Simulation summary

HSE gives Ca2CN2H2 (P-3m1) (on the lattice of Sr2CN2H2) an electron band mass of 0.90 m_e.
GGA-PBEsol gives NbTaCr2C4 (P2/m) a magnetic moment of 0.4 μB/atom.
rev-vdW-DF2 gives AsSe (Cmc21) (at 4.5 GPa) a DOS within ~0.4 eV of EF of 0.386 states/eV per atom.
HSE12s predicts that Hf4BN3 (Pm-3m) has a DOS within ~0.2 eV of EF of 0.216 states/eV per atom.